1. HfTiSe<sub>4</sub> (space group P2<sub>1</sub>/m, no. 11), (010) slab, 7.7 Å slab: HSE06 calculated E<sub>gap</sub> 1.6 eV
2. CrSn2 (space group P6422), (0001) surface, 5.0 Å film: PBEsol surface energy per unit area 0.6 J/m^2
3. BiSb3Se2Te4 (space group Pm): PET-OMat-S+D3(BJ) (machine-learned potential) (remark: without LO-TO splitting) highest Γ-point phonon frequency 167 1/cm
4. 2H-SnS2 (space group P-3m1), under +1% of biaxial strain in the (0001) plane: PBE+D3(BJ) a-axis lattice constant 3.707 Å, lattice constant c 5.741 Å [observed: unstrained SnS2 (2H, P-3m1): a = 3.638 Å]
5. B2 TiOs (space group Pm-3m, no. 221), neutral V<sub>Os</sub>, calculated in a cell of 32 atoms: LDA electronic DOS in a window of about ±0.4 eV centered on the Fermi energy 0.305 states/eV per atom
6. TaNbWSe<sub>2</sub>S<sub>4</sub> (space group Cm, no. 8): LDA (remark: doubtful: it includes the strain energy of another functional's geometry) mixing energy relative to TaNbWS<sub>6</sub> and TaNbWSe<sub>6</sub> in the Cm structure 8.885 meV per atom
7. Li<sub>2</sub>PdAl (space group F-43m, no. 216), (110) slab, 10.8 Å slab: PBEsol (remark: doubtful) electronic DOS in a window of about ±0.2 eV centered on the Fermi energy 0.390 states/eV per atom
8. GeSb<sub>2</sub>Se<sub>2</sub>Te<sub>2</sub> (space group R3m, no. 160), nanosheet, 1L nanosheet: WC direction-averaged hole mass m<sub>h</sub> (harmonic mean) 1.645 mₑ
9. MgZnO<sub>2</sub> (space group C2/m, no. 12), (010) slab, 6.0 Å slab: PBEsol electron affinity 3.9 eV
10. Ga<sub>5</sub>As<sub>4</sub>Sb (space group Imm2, no. 44), (100) slab, 8.2 Å slab: PBEsol surface energy per unit area 0.6 J/m^2
11. Sc<sub>2</sub>Ni<sub>2</sub>Sn (space group P4/mbm, no. 127), (100) slab, 10.7 Å slab: PBE surface energy per unit area 1.4 J/m^2
12. Al<sub>2</sub>Ga<sub>3</sub>As<sub>3</sub>Sb<sub>2</sub> (space group R3m, no. 160): PBE crystal density 4.639 g/cm^3, average nearest-neighbor distance ⟨d<sub>NN</sub>⟩ 2.526 Å, a-axis lattice constant 4.200 Å, lattice constant c 51.42 Å, mean separation ⟨d⟩ between gallium and its 4 closest neighbors 2.584 Å, mean separation ⟨d⟩ between aluminum and its 4 closest neighbors 2.557 Å
13. 2H-ScCuO<sub>2</sub>, (11-20) slab, 8.1 Å slab: PBE electron affinity 2.1 eV
14. Bi<sub>2</sub>Sb<sub>2</sub>Se<sub>3</sub>Te<sub>3</sub> (space group Cm, no. 8), nanosheet, 1L nanosheet: HSE06@PBE calculated E<sub>gap</sub> 1.2 eV
15. AlInP<sub>2</sub> (space group P-4m2, no. 115): PBEsol average electron effective mass 0.33 mₑ
16. Ru<sub>2</sub>Al<sub>3</sub> (space group I4/mmm, no. 139), Ge<sub>Al</sub> (next to 9 Al and 5 Ru), 1-in-15 replacement: LDA (remark: doubtful: it includes the strain energy of another functional's geometry) energy of substitution 0.4 eV
17. Ta<sub>3</sub>CrTe<sub>7</sub>Se, nanosheet: LDA (remark: doubtful) workfunction 4.7 eV
18. chalcopyrite AgAlSe<sub>2</sub>: PBE+D3(BJ) formation energy -0.5 eV per atom
19. chalcopyrite AgGaTe<sub>2</sub>, (110) slab, 4.5 Å slab: HSE06 ionization potential (IP) 6.1 eV
20. Mg<sub>2</sub>PBr (space group R3m, no. 160), (11-20) slab, 8.5 Å slab: PBE electron affinity 4.0 eV
21. WMoTe<sub>4</sub> (space group C2/m, no. 12), nanosheet, 1L nanosheet: RPBE electron affinity 3.6 eV
22. HfTiN2 (space group C2/m), (010) surface, 6.1 Å film: LDA surface energy per unit area 3.3 J/m^2
23. Ga<sub>3</sub>AsSb<sub>2</sub> (space group P3m1, no. 156), (11-20) slab, 8.5 Å slab: PBEsol average nearest-neighbor distance ⟨d<sub>NN</sub>⟩ 2.540 Å, extent of the slab's atomic coordinates along the surface normal 7.158 Å, minimum nearest-neighbour distance 2.428 Å
24. zinc blende SiGe: revTPSS calculated largest energy gap near the Fermi level 0.518 eV, calculated energy separation between the highest filled and lowest empty states 0.518 eV [observed: Si0.5Ge0.5 (alloy, amorphous): optical gap = 1.43 eV (film, hydrogenated a-Si,Ge:H, about 50 at.% Ge, magnetron sputtered, Tauc plot)]
25. Hf<sub>5</sub>C<sub>2</sub>N<sub>3</sub> (space group C2/m, no. 12), O<sub>N</sub> (site 1 of 2), 1-in-9 replacement: PBE electronic DOS in a window of about ±0.4 eV centered on the Fermi energy 0.234 states/eV per atom
26. B4PN3 (space group Cm): LDA formation energy -0.8 eV per atom
27. TiZrO<sub>4</sub> (space group P-42<sub>1</sub>m, no. 113), (100) slab, 9.5 Å slab: vdW-DF-cx electron affinity 4.4 eV
28. Ga<sub>3</sub>Se<sub>2</sub>S, nanosheet: PBEsol electron affinity 4.0 eV
29. TiVC<sub>2</sub> (space group R-3m, no. 166): MACE-MPA-0 (machine-learned potential) formation energy -0.7 eV per atom
30. Zn2SnGeO6 (space group R3): HSE06@PBE calculated E<sub>gap</sub> 3.3 eV
31. InAlB<sub>4</sub>N<sub>6</sub> (space group Cm, no. 8): PBE+D3 calculated largest energy gap near the Fermi level 3.041 eV, calculated energy separation between the highest filled and lowest empty states 3.041 eV
32. wurtzite InSb (space group P63mc), (10-10) surface, 12.0 Å film: PW91 (remark: doubtful: it includes the strain energy of another functional's geometry) surface energy per unit area 0.3 J/m^2